Simulation summary

Formula & Space group & Functional & Result \\
\hline
CsCuMnSe2 & Cmme & DFT-HSE06 & calculated VBM–CBM gap 2.85 eV \\
Ag3(CO3)2 & P-1 & r2SCAN+rVV10 & stiffness matrix element C$_{45}$ 10.8 GPa; stiffness matrix element C$_{46}$ 1.8 GPa; stiffness matrix element C$_{56}$ -0.1 GPa \\
monoclinic K$_{5}$TeO$_{6}$ & #12 & DFT-r2SCAN & plasma frequency 0.59 eV; rms Fermi velocity ⟨v_F²⟩^(1/2) 0.54 ×10⁵ m/s; λ × ρ$_{0}$ 82.4 ×10⁻¹⁶ Ω m²; ω$_{p}$,min 0.35 eV; maximum plasma frequency 0.74 eV; ρλ product along the best axis 53.5 ×10⁻¹⁶ Ω m² \\
orthorhombic CuRhSnSe$_{4}$ & #74 & DFT-r2SCAN & stiffness matrix element C$_{44}$ 46.1 GPa; stiffness matrix element C$_{55}$ 44.0 GPa; stiffness matrix element C$_{66}$ 29.1 GPa \\
BaRh2P4 & I4/mmm & DFT-r2SCAN & reflectivity (450 nm) 34 %; reflectivity (550 nm) 42 %; reflectivity (633 nm) 45 %; reflectivity (650 nm) 45 % \\
orthorhombic CeRhGe & #62 & DFT-r2SCAN & real relative permittivity (n² − k²) at 633 nm 6.9; ε$_{2}$ at 633 nm 20 \\
Cs2PaI8 & C2/m & r2SCAN+rVV10 & J$_{s}$ 0.002 T; spin polarization ratio at the Fermi level 69 % \\
trigonal KMgScCl$_{6}$ & #163 & r2SCAN+rVV10 & number of electrons in occupied 3p states per K atom 6.0; centroid of the occupied K 3p PDOS (E$_{VBM}$ = 0) -10.79 eV; number of electrons in occupied 3d states per Sc atom 1.5; number of electrons in occupied 3p states per Cl atom 5.6; centroid of the occupied Cl 3p PDOS (E$_{VBM}$ = 0) -1.15 eV \\